With r2SCAN+rVV10, we obtain for Ag3AuTe2 (space group Pc) a modulus of rigidity of 10.6 GPa and a modulus of elasticity of 28.6 GPa. Calculations on C₂K₂O₆Sr (space group R3̄m) with r2SCAN+rVV10 yield a modulus of rigidity of 21 GPa and a modulus of elasticity of 55 GPa. Calculations on orthorhombic SnTi₃ with GGA-PBE yield a modulus of rigidity of 41 GPa and a modulus of elasticity of 111 GPa. Calculations on Rh₂TbZn (space group Fm3̄m) with GGA-PBE yield a modulus of rigidity of 41.7 GPa and a modulus of elasticity of 113 GPa. With r²SCAN, we obtain for CuGaHf (space group P6₃/mmc) a modulus of rigidity of 80 GPa and a modulus of elasticity of 202 GPa. With r²SCAN, we obtain for CsTi4Hg4 (space group Cmmm) a modulus of rigidity of 10 GPa and a modulus of elasticity of 27 GPa. With GGA-PBE, we obtain for B₁₃Be₂Mg₅ (space group R3̄m) a modulus of rigidity of 125 GPa and a modulus of elasticity of 294 GPa. Calculations on NbS₆Th₂V (space group P2₁/c) with r²SCAN yield a modulus of rigidity of 42.3 GPa and a modulus of elasticity of 110 GPa. With r²SCAN, we obtain for OsTeZr (space group F4̄3m) a modulus of rigidity of 73 GPa and a modulus of elasticity of 191 GPa. With r2SCAN+rVV10, we obtain for CuMgS₃Sc (space group R3m) a modulus of rigidity of 36 GPa and a modulus of elasticity of 95 GPa. With r²SCAN, we obtain for CuSc₂Si₂ (space group P4/mbm) a modulus of rigidity of 76 GPa and a modulus of elasticity of 186 GPa. Calculations on C2A (space group Ima2) with r²SCAN yield a modulus of rigidity of 86 GPa and a modulus of elasticity of 217 GPa. With r²SCAN, we obtain for Cu₃Mg₂Ni (space group R3̄m) a modulus of rigidity of 51 GPa and a modulus of elasticity of 133 GPa. Calculations on Mo₃PdRu₄ (space group P6̄m2) with r²SCAN yield a modulus of rigidity of 134 GPa and a modulus of elasticity of 347 GPa. Calculations on La₄NiPtSb₄ (space group P6̄m2) with r²SCAN yield a modulus of rigidity of 32 GPa and a modulus of elasticity of 84 GPa. With r2SCAN+rVV10, we obtain for AuSbTe (space group P6₃mc) (non-spin-polarized) a modulus of rigidity of 24 GPa and a modulus of elasticity of 64 GPa.